Calculated properties

Within DFT (r2SCAN), Ag$_{2}$CuAl$_{3}$ (No. 123) is found to have a crystallographic density D$_{x}$ of 6.495 g/cc, a nearest-neighbor distance averaged over all atoms of 2.707 Å, a unit-cell parameter a of 2.825 Å, a cell parameter along the c axis of 11.54 Å and an average distance from the Ag site to its 8 nearest neighbors of 2.842 Å.

Within vdW-DF-C09, MoW$_{3}$S$_{7}$Te (No. 156) (remark: doubtful: the gap is so narrow that the bands may be inverted) is found to have a direction-averaged hole mass m$_{h}$ (harmonic mean) of 1.138 m0.

HgBeP (P63/mmc) was studied in DFT (LDA), where its volume per atom equals 16.5 A^3/atom.

Within DFT (LDA), In$_{4}$AlP$_{4}$Sb (No. 44) (+3% (001) biaxial strain) is found to have a calculated minimum direct band gap of 0.383 eV.

Mg$_{4}$Hg$_{2}$STe$_{5}$ (No. 156) (at 2 GPa) was studied in DFT (r2SCAN), where its relative volume change equals -3.562 %.

Ag$_{7}$Al (No. 2) was studied in DFT-PBEsol, where its enthalpy of formation equals -0.05 eV atom⁻¹.

Within DFT-PBEsol, Ti5VRhNi (Pmm2) is found to have a crystallographic density D$_{x}$ of 6.487 g/cc, a nearest-neighbor distance averaged over all atoms of 2.467 Å, a unit-cell parameter a of 4.893 Å, a unit cell dimension b of 4.913 Å, a cell parameter along the c axis of 4.812 Å and an average distance from the Ti site to its 14 nearest neighbors of 2.832 Å.

Cu$_{3}$SbTe$_{4}$ (No. 215) was studied in DFT (LDA), where its enthalpy of formation equals -0.01 eV atom⁻¹.